DFT results

formula  space group  case  theory  result
C4 Si2 Ti3 V3  #156  -  MS1  density of states within about 0.4 eV of the Fermi level 0.381 states/eV per atom
Pd1 Se1 Te1  #14  under uniaxial strain of +0.8% in the [010] direction  rVV10  density of states within about 0.4 eV of the Fermi level 0.594 states/eV per atom; energy relative to the unstrained cell 0.243 meV/atom; uniaxial stress, positive in tension 0.378 GPa
Au1 Cu1 Lu10  #139  under uniaxial strain of +2.4% in the [001] direction  PBEsol  density of states within about 0.4 eV of the Fermi level 1.244 states/eV per atom; energy relative to the unstrained cell 2.644 meV/atom; uniaxial stress, positive in tension 1.485 GPa
YLuH4  P4/nmm  2 + 2 superlattice  PBEsol  density of states within about 0.4 eV of the Fermi level 0.206 states/eV per atom; shear modulus (Hill average) 57.61 GPa; Young's modulus (Hill average) 143.1 GPa; Poisson's ratio (Hill average) 0.242; longitudinal speed of sound in a polycrystal 4.960 km/s; transverse speed of sound in a polycrystal 2.893 km/s